1. Y_Al substitutional defect at the 180° DW on (10-10) in wz-AlN, IDB* (zigzag) domain wall, total defect charge q = 0, one per 93 Å² of wall area: r²SCAN+rVV10 shortest bond of Y (at its best place at the wall) 2.14 Å, Bader charge of Y (at its best place at the wall) 1.97 e, shortest bond of Y (in its preferred domain) 2.15 Å, Bader charge of Y (in its preferred domain) 1.96 e